Q: What does scalar-relativistic PBE0 give for a neutral Sc atom interacting with a neutral Pd atom in vacuum (lowest electronic state found, relative to the separated-atom limit) (remark: not checked against measurements)?
A: The interaction energy (2 Å apart) is -2.069 eV.